the aqueous cleavage of the Si-O bond of Si(C2H5)(OH)2-OSiH3 (a cluster model of a low-k film or a silane's monolayer) by HF with H3O⁺, 3 further explicit waters, etchant at 1 mol/L, its parts already together, associative path; r2SCAN-D4/SMD//B3LYP-D4 (remark: this method missed its lab check); Gibbs energy of the reactant complex relative to the separated reactants (25 °C) 12.7 kJ/mol; Gibbs energy of the first transition state relative to the separated reactants (Si-F forms and 3 H transfers, 25 °C) 60.6 kJ/mol; Gibbs energy of the first intermediate relative to the separated reactants (adduct, 25 °C) 30.9 kJ/mol; Gibbs energy of the second transition state relative to the separated reactants (H transfer, 25 °C) 53.0 kJ/mol; Gibbs energy of the second intermediate relative to the separated reactants (adduct, 25 °C) 46.4 kJ/mol; Gibbs energy of the third transition state relative to the separated reactants (Si-O breaks and H transfer, 25 °C) 51.5 kJ/mol
oxidative attack of peracetic acid on the Ge–Si bond of Ge(SiH<sub>3</sub>)<sub>2</sub>(OH)–SiH<sub>3</sub> (a cluster mimicking SiGe) in aqueous medium, 3 additional explicit water molecules, 1 M etchant, stepwise oxidation; ωB97M-V/C-PCM//B3LYP-D4 (remark: this method missed its lab check); Gibbs energy of the reactant complex relative to the separated reactants (25 °C) 21.3 kJ/mol; Gibbs energy of the intermediate relative to the separated reactants (with the bond whole, 25 °C) 53.2 kJ/mol; Gibbs energy of the second transition state relative to the separated reactants (Ge-O forms, Ge-Si breaks and O-O breaks, 25 °C) 69.4 kJ/mol; Gibbs energy of the product complex relative to the separated reactants (25 °C) -424.1 kJ/mol